DFT results

MS2 run on WMoIrCoCu4 in Amm2 (remark: doubtful: it includes the strain energy of another functional's geometry) finished: energy of mixing from WMoIrCo5 and WMoIrCu5 in the Amm2 structure = 54.06 meV/atom